## O vacancy with added H and OH near the interface of amorphous SiO2 on amorphous InGaZnO4 (model 2), 1.7 Å into the a-SiO2 from interface 1
hybrid DFT (HSE06) results
remark: one site in one model; a lower structure may be missing; not checked against measurements
binding energy (positive if bound) relative to a free H atom and a free OH radical (charge 0 before and after): 7.91 eV
binding energy (positive if bound) relative to a free H atom and a free OH radical (Fermi level at the CBM of amorphous InGaZnO4): 7.91 eV